DFT results

Calculations on AsIn₂P (112̄0) in P3m1 (slab thickness = 8.4 Å) with PET-OMat-S (machine-learned potential) yield a γ_surf of 0.44 J m-2.
With r2SCAN, we obtain for Te at the Cl position in BaClK₃Se₂ in P4/mmm (on 1 of 4 sublattice sites) an a of 6.555 Å, a lattice constant c of 6.556 Å, a ⟨dNN⟩ (dopant site, 6-fold coordination) of 3.346 Å and a relative change in mean atomic volume of 2.468 %.
Calculations on the (11-20) surface of NiCuIn in P3m1 (8.4 Å film) with PBE yield a mean NN distance of 2.589 Å, a film thickness measured between the outermost atomic centers of 6.702 Å and a minimum nearest-neighbour distance of 2.552 Å.
Calculations on MoTaW (100) in I4mm (slab thickness = 9.5 Å) with r2SCAN+rVV10 yield a γ_surf of 4.23 J m-2.